Within HSE06, a Sc(Al) center in alpha-Al2O3 in No. 167 (charge +1, spin 1/2, about C1 symmetry, nucleus: Al with 6 O at 1.84 to 1.97 Å, 1.92 Å from the atom with the most spin) is found to have an integrated spin magnetization in the atom's Voronoi volume of -0.004 electrons, a local s-channel spin population (PAW-sphere projection) of -0.002 electrons, an integrated p spin density inside the atomic PAW sphere of -0.003 electrons and an integrated d spin density inside the atomic PAW sphere of -0.001 electrons.

Sc on Si's site next to interstitial F in 4H-SiC in P63mc (in its lowest form at each charge) was studied in r2SCAN (remark: not checked against measurements), where its transition level (0/2−) above E_v equals 1.15 eV, its pressure coefficient of the (0/-2) charge transition level with respect to the valence band edge equals -6 meV/GPa and its d(E_C − E_T)/dp, 0/-2 level equals 8 meV/GPa.

Within PBEsol on r2SCAN geometries, amorphous NbN with one Nb atom replaced by Sn (site-averaged) (remark: not checked against measurements; a learned potential made the glass; some hops differ from the host atom's; sites were chosen for an easy hop of the host's atom) is found to have a solute–vacancy binding energy for an adjacent Nb vacancy (positive = attraction) of 0.36 eV and an activation energy of the vacancy hop relative to that of Nb itself (difference in barriers minus vacancy binding) of -1.50 eV.

Diffusion of interstitial S in TaN in No. 187 (S on the N site with that atom kicked out in the ground state, at the highest saddle point for 3D diffusion, where S has 3 Ta and 6 N neighbors) was studied in r2SCAN, where its shortest sulfur-tantalum distance equals 2.08 Å, its shortest sulfur-nitrogen distance equals 2.42 Å, its distance from S to the nearest ideal Ta lattice site equals 1.70 Å and its S hop length equals 2.21 Å.

The O atom (of those within 4 Å) whose 1s level changes most at an O vacancy (charge +2) in amorphous form of In2O3 was studied in r2SCAN with half a core hole (remark: such values missed their lab check; a learned potential made the glass; some sites aren't minima in HSE06; some sites include a lasting rearrangement of the glass), where its 29-site average of the O K-edge NEXAFS centroid shift with respect to the same atom in the defect-free cell equals -0.12 eV, its defect-induced shift of the O K-edge XAS centroid for the same atom (lowest of 29 sites) equals -0.71 eV, its defect-induced shift of the O K-edge XAS centroid for the same atom (highest of 29 sites) equals 0.31 eV, its 1σ scatter of the O K-edge XAS center-of-gravity shift over 29 sites equals 0.26 eV, its mean O K-edge center-of-mass shift with respect to the defect-free structure at the same site, 17 sites bonded to 3 In equals -0.09 eV and its mean O K-edge center-of-mass shift with respect to the defect-free structure at the same site, 11 sites bonded to 4 In equals -0.16 eV.

Within PBEsol ΔSCF on r2SCAN+rVV10 geometries, a C atom (bonded to 3 H and N; one of 3 alike) of intact adsorbed AlH3(NMe3) on adsorbate-free Rh (111) facet (coverage 1.01 × 10¹⁴ cm⁻²) (remark: not checked against measurements; partly dissociated, with a bond stretched by over 18%; the hole is probably overscreened in this small cell; a charge-transfer final state, so the main line may lie higher) is found to have a core-level C 1s binding-energy shift (relative to C bonded to 3 H and N in gaseous AlH3(NMe3), after adding the adsorbate-free surface's work function) of 0.58 eV.

The reaction H(surface) + 1/2 I2(g) → I(surface) + 1/2 H2(g) on mixed H/I-terminated Si(110), made from the one-H-per-top-Si-atom surface by replacing 2.4 H per nm² with I (1.25 nm² surface cell) was studied in HSE06//r2SCAN+rVV10 (remark: r2SCAN+rVV10 missed its lab check on metals), where its ΔE_r averaged over coverage from 0 to this value equals -0.69 eV.

An ordered monolayer of the alcohol C10H5F17O (R-OH → RO* + ½ H2, R = 1H,1H,2H,2H-perfluorodecyl) on Cu(111) (clean surface) (2.6 × 10¹⁴ molecules/cm², 1 per cell) was studied in rev-vdW-DF2 (remark: this kind of calculation missed its lab check; such changes were mostly too negative), where its work function shift relative to the uncoated surface equals 0.12 eV.

Lu on Hf's site next to Y on Hf's site in monoclinic HfO2 in P21/c (in its lowest form at each charge) was studied in HSE06 (remark: the pair may not be bound; not checked against measurements), where its formation energy relative to the unstrained crystal at -1.5% hydrostatic volume strain, charge -2, Fermi energy at the valence band edge equals 271 meV, its formation energy relative to the unstrained crystal at +1.5% hydrostatic volume strain, charge -2, Fermi energy at the valence band edge equals -253 meV, its E_form(ε_biax = -2%) − E_form(ε_biax = 0), (001) plane, q = -2, E_F = E_V equals 624 meV, its E_form(ε_biax = +2%) − E_form(ε_biax = 0), (001) plane, q = -2, E_F = E_V equals -519 meV, its ΔE_f (q = -2, E_F = E_VBM) at -1% strain under uniaxial stress along [100] equals 149 meV and its ΔE_f (q = -2, E_F = E_VBM) at +1% strain under uniaxial stress along [100] equals -152 meV.

Within HSE06-D3(BJ)//r2SCAN+rVV10, the reaction Al* + 3 F* + 3 C2H6(g) → Al vacancy + Al(C2H5)3(g) + 3 HF(g) at a top Al atom (originally bonded to 5 F) on α-AlF3(11-20) (1.39 nm² cell) (remark: r2SCAN+rVV10 missed its lab check on which materials etch) is found to have a net reaction energy per atom removed of 9.78 eV.

An O atom (bonded to 3 Ga; 2.76 Å from the defect) at an O vacancy holding one H (charge +1; as H on metal; the missing O was bonded to 3 Ga; nearest metals Ga at 1.7 Å, Ga at 2.1 Å, Ga at 2.3 Å, Ga at 3.3 Å and Ga at 3.3 Å) in amorphous form of Ga2O3 was studied in HSE06 on r2SCAN geometries (remark: such values missed their lab check; a learned potential made the glass), where its ¹⁷O quadrupole coupling constant (C_Q) equals 5.66 MHz.

Within transition-state theory on rev-vdW-DF2//r2SCAN+rVV10, the reaction O-SiH3* + MeOH → O-SiH2(OMe)* + H2 (co-reactant's ligand exchange; following O-H* + SiH3(NiPr2) → O-SiH3* + HNiPr2; the grafted Si is bonded to one O of the surface) on α-cristobalite SiO2(101) with 4.9 single silanols per nm² (1.63 nm² cell) (remark: r2SCAN+rVV10 missed its lab check on barriers; a higher saddle may lie on the way) is found to have a log10 of the barrier-crossing rate in s⁻¹ per vacant site from the gas phase at 100 °C and 1 Torr of -7.7, a log10 of the barrier-crossing rate in s⁻¹ per vacant site from the gas phase at 200 °C and 1 Torr of -6.2, a log10 of the barrier-crossing rate in s⁻¹ per vacant site from the gas phase at 300 °C and 1 Torr of -5.2, a log10 of the barrier-crossing rate in s⁻¹ per vacant site from the gas phase at 400 °C and 1 Torr of -4.5, a log_10 k(100 °C) for barrier crossing by the adsorbed reactant (k in s⁻¹) of -6.2 and a log_10 k(200 °C) for barrier crossing by the adsorbed reactant (k in s⁻¹) of -2.8.